When Si2CGe [P-4m2, no. 115] is calculated with PET-OMAD-S (machine-learned potential), the lowest optical phonon frequency at Γ (imaginary shown as negative) is 178.2 cm⁻¹.

We ran r²SCAN on WMo [Cmme] (+2% biaxial strain in the (010) plane) and found that its lowest optical phonon frequency at Γ (imaginary shown as negative) is 94.26 cm⁻¹.

When NiSi [Pmmn, no. 59] (-4.5% uniaxial deformation along [001], cell otherwise fixed) is calculated with GGA-PBEsol, the lowest optical phonon frequency at Γ (imaginary shown as negative) is 194.2 cm⁻¹.

We ran PBE+D3(BJ) on Ag2HgGe [F-43m, no. 216] and found that its lowest optical phonon frequency at Γ (imaginary shown as negative) is 65.81 cm⁻¹.

When WZ InP is calculated with WC, the lowest optical phonon frequency at Γ (imaginary shown as negative) is 49.70 cm⁻¹.

We ran GGA-PBE on Ga5AlN6 [P31m, no. 157] (under biaxial strain of -0.75% in the (0001) plane) and found that its lowest optical phonon frequency at Γ (imaginary shown as negative) is 143.5 cm⁻¹, its orientationally averaged electronic relative permittivity εr,∞ is 5.653, its isotropically averaged refractive index n(λ → ∞) is 2.377 and its linear birefringence (e-ray index minus o-ray index) is 0.048.

We ran GGA-PBEsol on ordered ZnSe0.5Te0.5 [P3m1, no. 156] (under 2 GPa) and found that its lowest optical phonon frequency at Γ (imaginary shown as negative) is 38.49 cm⁻¹.

We ran GGA-PBEsol on hexagonal ZnSe and found that its lowest optical phonon frequency at Γ (imaginary shown as negative) is 51.01 cm⁻¹.